Relaxed structures from a DFT study of the step O-H* + ZrCl4 → O-ZrCl3* + HCl on hydroxylated monoclinic HfO2(-111), with 2.3 terminal OH and 2.3 bridging OH per nm²

They can include metastable forms, forms that only their symmetry keeps from distorting, and reference structures, such as a clean host or a free molecule. Many lattices were held, and may come from another functional. Learned potentials proposed many of the starting structures, and made any amorphous part.

A slab (3 Cl, 11 H, 36 Hf, 78 O and 1 Zr atoms), relaxed in r2SCAN+rVV10 with the first 45 atoms held:
129
Lattice="11.8704 0 0 -4.9449 11.0328 0 0 0 23" pbc="T T F"
H 5.751 0.775 4.754
H 0.148 4.439 4.75
H 6.411 8.122 4.751
O 6.536 0.742 5.306
O 0.933 4.409 5.303
O 7.196 8.091 5.304
H 7.313 2.317 5.539
H 1.708 5.995 5.537
H -3.897 9.674 5.537
O 7.827 3.063 5.944
O 2.221 6.74 5.943
O -3.384 10.418 5.944
O 10.59 0.437 6.467
O 4.985 4.115 6.467
O -0.62 7.793 6.467
O 4.18 0.523 6.641
O -1.425 4.201 6.641
O 4.84 7.878 6.641
Hf 9.5 2.307 7.013
Hf 3.895 5.984 7.013
Hf -1.71 9.662 7.013
O 1.743 1.992 7.059
O 8.008 5.67 7.058
O 2.403 9.348 7.057
Hf 6.26 0.164 7.235
Hf 3.756 2.563 7.218
Hf 0.655 3.841 7.234
Hf -1.849 6.241 7.217
Hf 6.92 7.519 7.234
Hf 4.416 9.918 7.217
O 8.253 0.694 7.278
O 2.648 4.372 7.278
O -2.957 8.05 7.277
Hf 0.508 0.409 7.537
Hf 6.774 4.087 7.537
Hf 1.168 7.764 7.537
O 5.817 2.115 7.938
O 0.213 5.793 7.937
O 6.478 9.47 7.937
O -0.555 2.245 8.128
O 5.71 5.923 8.128
O 0.105 9.6 8.128
O 8.502 3.201 8.479
O 2.897 6.879 8.478
O -2.708 10.556 8.478
O 3.711 2.785 9.199
O -1.896 6.456 9.178
O 4.352 10.122 9.182
O 6.611 0.166 9.545
O 1.025 3.829 9.55
O 7.269 7.501 9.516
O 0.201 0.302 9.684
O 6.47 3.969 9.694
O 0.871 7.663 9.691
Hf -0.099 5.657 10.04
Hf 6.15 9.326 10.033
Hf 5.471 1.993 10.069
O 4.214 0.41 10.346
Hf -0.267 2.287 10.279
O -1.385 4.096 10.318
Hf 5.996 5.957 10.292
Hf 0.395 9.646 10.308
O 9.614 1.687 10.433
O 4.881 7.768 10.35
O -1.574 9.039 10.449
Hf 8.517 3.508 10.486
O 4.028 5.355 10.46
Hf 2.903 7.182 10.513
Hf -2.705 10.845 10.495
Hf 8.358 0.107 10.729
Hf -2.851 7.473 10.717
Hf 2.779 3.786 10.78
O 1.769 1.792 11.098
O 8.032 5.482 11.078
O 2.42 9.164 11.12
O -3.983 9.291 11.223
O 7.23 1.95 11.299
O 1.639 5.64 11.256
O -1.063 6.671 11.579
O 5.2 10.356 11.579
O 4.56 2.922 11.685
O -0.273 2.588 12.295
O 5.995 6.25 12.313
O 0.42 10.007 12.347
O 8.848 3.562 12.632
O -2.456 10.832 12.645
O 3.194 7.236 12.677
O 8.038 0.008 12.847
O -3.19 7.328 12.808
O 2.422 3.695 12.853
Hf 1.444 1.69 13.222
Hf 7.735 5.389 13.234
Hf 2.113 9.084 13.31
Hf 7.673 1.986 13.449
O 6.246 8.752 13.449
O 0.005 5.093 13.476
Hf -1.115 6.884 13.54
Hf -3.649 9.267 13.531
Hf 5.161 10.565 13.539
O 6.53 3.775 13.602
Hf 1.995 5.633 13.55
O 0.228 0.097 13.735
Hf 4.495 3.266 13.714
O 0.892 7.477 13.742
Hf -1.229 3.513 13.776
Hf 5 7.165 13.781
Hf -0.717 10.764 13.805
O 5.701 1.39 14.002
O 3.257 1.64 14.107
O 9.692 1.589 14.073
O 4.065 5.289 14.138
O -1.55 8.886 14.056
O -2.337 5.342 14.309
O 3.937 9.038 14.327
O 0.423 2.726 14.825
O 6.689 6.392 14.822
O 1.157 10.114 14.898
H 0.95 3.473 15.229
H 7.207 7.118 15.258
O 1.714 5.001 15.46
O 7.971 8.695 15.452
O 7.692 1.801 15.585
H 8.562 1.679 15.979
H 2.477 4.931 16.044
Zr 6.037 0.67 16.105
H -3.159 8.762 16.063
Cl 4.911 3.012 16.38
Cl -1.276 10.879 16.431
Cl 2.206 11.022 18.085

A slab (3 Cl, 11 H, 36 Hf, 78 O and 1 Zr atoms), relaxed in rev-vdW-DF2 with the first 45 atoms held:
129
Lattice="11.8704 0 0 -4.9449 11.0328 0 0 0 23" pbc="T T F"
H 5.751 0.775 4.754
H 0.148 4.439 4.75
H 6.411 8.122 4.751
O 6.536 0.742 5.306
O 0.933 4.409 5.303
O 7.196 8.091 5.304
H 7.313 2.317 5.539
H 1.708 5.995 5.537
H -3.897 9.674 5.537
O 7.827 3.063 5.944
O 2.221 6.74 5.943
O -3.384 10.418 5.944
O 10.59 0.437 6.467
O 4.985 4.115 6.467
O -0.62 7.793 6.467
O 4.18 0.523 6.641
O -1.425 4.201 6.641
O 4.84 7.878 6.641
Hf 9.5 2.307 7.013
Hf 3.895 5.984 7.013
Hf -1.71 9.662 7.013
O 1.743 1.992 7.059
O 8.008 5.67 7.058
O 2.403 9.348 7.057
Hf 6.26 0.164 7.235
Hf 3.756 2.563 7.218
Hf 0.655 3.841 7.234
Hf -1.849 6.241 7.217
Hf 6.92 7.519 7.234
Hf 4.416 9.918 7.217
O 8.253 0.694 7.278
O 2.648 4.372 7.278
O -2.957 8.05 7.277
Hf 0.508 0.409 7.537
Hf 6.774 4.087 7.537
Hf 1.168 7.764 7.537
O 5.817 2.115 7.938
O 0.213 5.793 7.937
O 6.478 9.47 7.937
O -0.555 2.245 8.128
O 5.71 5.923 8.128
O 0.105 9.6 8.128
O 8.502 3.201 8.479
O 2.897 6.879 8.478
O -2.708 10.556 8.478
O 3.706 2.784 9.212
O -1.9 6.455 9.191
O 4.348 10.122 9.195
O 7.273 7.502 9.53
O 6.614 0.167 9.559
O 1.028 3.83 9.564
O 0.201 0.297 9.699
O 6.47 3.965 9.711
O 0.87 7.659 9.706
Hf 6.15 9.325 10.046
Hf 5.47 1.991 10.086
Hf -0.099 5.657 10.054
Hf -0.265 2.287 10.302
O -1.389 4.095 10.338
Hf 5.998 5.957 10.315
Hf 0.398 9.646 10.331
O 4.21 0.408 10.365
O 9.613 1.682 10.448
O 4.877 7.766 10.37
Hf 8.51 3.5 10.505
O 4.028 5.349 10.476
Hf 2.897 7.175 10.532
O -1.574 9.034 10.466
Hf -2.711 10.838 10.514
Hf -2.853 7.467 10.749
Hf 8.357 0.101 10.76
Hf 2.777 3.78 10.813
O 1.766 1.788 11.129
O 8.03 5.479 11.109
O 2.417 9.16 11.15
O 7.225 1.942 11.337
O 1.634 5.632 11.293
O -3.988 9.284 11.26
O -1.058 6.666 11.615
O 5.204 10.351 11.614
O 4.559 2.913 11.722
O -0.283 2.58 12.33
O 5.985 6.243 12.35
O 0.413 10.002 12.385
O 8.849 3.557 12.667
O 3.195 7.231 12.714
O -2.451 10.827 12.68
O 2.421 3.686 12.9
O -3.189 7.321 12.853
O 3.09 11.031 12.89
Hf 1.441 1.682 13.266
Hf 7.733 5.381 13.279
Hf 2.112 9.076 13.357
Hf 7.671 1.978 13.503
O 0.004 5.082 13.519
O 6.247 8.741 13.492
Hf 1.995 5.628 13.607
Hf -1.118 6.873 13.587
Hf -3.646 9.262 13.589
Hf 5.158 10.553 13.585
O 6.524 3.769 13.656
O 0.228 0.09 13.796
Hf 4.488 3.254 13.766
Hf -1.233 3.501 13.834
Hf 4.999 7.153 13.84
O 0.89 7.471 13.804
Hf -0.714 10.758 13.865
O 5.697 1.383 14.058
O 9.689 1.578 14.134
O -1.553 8.88 14.128
O 3.247 1.629 14.181
O 4.059 5.281 14.207
O -2.34 5.331 14.375
O 3.936 9.027 14.394
O 0.423 2.716 14.886
O 6.691 6.382 14.883
O 1.162 10.107 14.96
H 0.955 3.477 15.296
H 7.215 7.123 15.323
O 1.7 4.987 15.527
O 7.958 8.677 15.518
O 7.693 1.802 15.652
H 8.576 1.679 16.043
H 2.466 4.918 16.124
H -3.171 8.745 16.145
Zr 6.036 0.663 16.182
Cl 4.913 3.004 16.445
Cl -1.273 10.877 16.512
Cl 2.196 11.01 18.168

A slab (3 Cl, 11 H, 36 Hf, 78 O and 1 Zr atoms), relaxed in PBEsol with the first 45 atoms held:
129
Lattice="11.8704 0 0 -4.9449 11.0328 0 0 0 23" pbc="T T F"
H 5.751 0.775 4.754
H 0.148 4.439 4.75
H 6.411 8.122 4.751
O 6.536 0.742 5.306
O 0.933 4.409 5.303
O 7.196 8.091 5.304
H 7.313 2.317 5.539
H 1.708 5.995 5.537
H -3.897 9.674 5.537
O 7.827 3.063 5.944
O 2.221 6.74 5.943
O -3.384 10.418 5.944
O 10.59 0.437 6.467
O 4.985 4.115 6.467
O -0.62 7.793 6.467
O 4.18 0.523 6.641
O -1.425 4.201 6.641
O 4.84 7.878 6.641
Hf 9.5 2.307 7.013
Hf 3.895 5.984 7.013
Hf -1.71 9.662 7.013
O 1.743 1.992 7.059
O 8.008 5.67 7.058
O 2.403 9.348 7.057
Hf 6.26 0.164 7.235
Hf 3.756 2.563 7.218
Hf 0.655 3.841 7.234
Hf -1.849 6.241 7.217
Hf 6.92 7.519 7.234
Hf 4.416 9.918 7.217
O 8.253 0.694 7.278
O 2.648 4.372 7.278
O -2.957 8.05 7.277
Hf 0.508 0.409 7.537
Hf 6.774 4.087 7.537
Hf 1.168 7.764 7.537
O 5.817 2.115 7.938
O 0.213 5.793 7.937
O 6.478 9.47 7.937
O -0.555 2.245 8.128
O 5.71 5.923 8.128
O 0.105 9.6 8.128
O 8.502 3.201 8.479
O 2.897 6.879 8.478
O -2.708 10.556 8.478
O 3.711 2.786 9.198
O -1.895 6.458 9.178
O 4.354 10.128 9.182
O 6.609 0.168 9.548
O 7.27 7.506 9.518
O 1.026 3.833 9.55
O 0.205 0.302 9.683
O 6.473 3.97 9.692
O 0.875 7.664 9.691
Hf -0.099 5.653 10.035
Hf 6.148 9.324 10.028
Hf 5.47 1.99 10.065
O 4.211 0.41 10.345
Hf -0.263 2.291 10.279
O -1.388 4.097 10.313
Hf 5.999 5.96 10.292
O 4.876 7.768 10.341
Hf 0.399 9.65 10.312
O 9.617 1.691 10.439
Hf 8.512 3.508 10.49
O 4.029 5.359 10.464
Hf 2.899 7.182 10.515
O -1.573 9.043 10.455
Hf -2.709 10.846 10.499
Hf 8.359 0.115 10.734
Hf -2.849 7.477 10.72
Hf 2.783 3.789 10.784
O 1.762 1.794 11.103
O 8.026 5.484 11.082
O 2.416 9.167 11.125
O -3.985 9.291 11.231
O 7.23 1.95 11.298
O 1.638 5.637 11.264
O -1.061 6.669 11.576
O 5.199 10.353 11.577
O 4.56 2.923 11.682
O -0.278 2.598 12.294
O 5.991 6.262 12.312
O 0.416 10.005 12.354
O 8.844 3.563 12.638
O -2.457 10.835 12.649
O 3.191 7.237 12.679
O 8.041 0.013 12.848
O -3.184 7.332 12.805
O 2.429 3.696 12.852
Hf 1.436 1.695 13.231
Hf 7.73 5.394 13.239
Hf 2.111 9.082 13.312
Hf 7.675 1.991 13.454
O 0.007 5.101 13.487
Hf 1.998 5.635 13.544
Hf -1.117 6.883 13.536
O 6.247 8.761 13.46
Hf -3.647 9.272 13.525
Hf 5.157 10.563 13.536
O 6.525 3.781 13.605
O 0.227 0.097 13.746
Hf 4.491 3.265 13.713
Hf -1.225 3.514 13.785
Hf 5.005 7.164 13.79
O 0.894 7.476 13.759
Hf -0.718 10.766 13.818
O 5.698 1.398 14.002
O 3.255 1.64 14.11
O 9.69 1.591 14.09
O -1.557 8.89 14.073
O 4.059 5.293 14.154
O -2.335 5.348 14.305
O 3.938 9.039 14.324
O 0.431 2.747 14.816
O 6.698 6.413 14.815
O 1.164 10.123 14.899
H 0.975 3.542 15.2
H 7.232 7.189 15.224
O 1.709 4.917 15.44
O 7.961 8.624 15.434
O 7.694 1.808 15.586
H 8.593 1.667 15.936
H 2.494 4.815 16.007
H -3.146 8.657 16.037
Zr 6.04 0.683 16.099
Cl 4.906 2.999 16.368
Cl -1.258 10.891 16.427
Cl 7.109 0.016 18.096
